When Pb$_{2}$MgS$_{2}$Se (P$\bar{3}$m1, trigonal) is calculated with r²SCAN, the average electron effective mass is 0.29 m_e.
When AgGa$_{3}$As$_{2}$Te$_{2}$ (P$\bar{4}$m2, tetragonal) is calculated with v2-sregTM (remark: doubtful: the gap is so narrow that the bands may be inverted), the average electron effective mass is 0.03 m_e.
When HgPb$_{3}$STe$_{3}$ (R3m, rhombohedral) is calculated with LDA, the average electron effective mass is 0.39 m_e.
We ran r2SCAN+rVV10 on AlSiSe (R-3m) and found that its average electron effective mass is 0.66 m_e.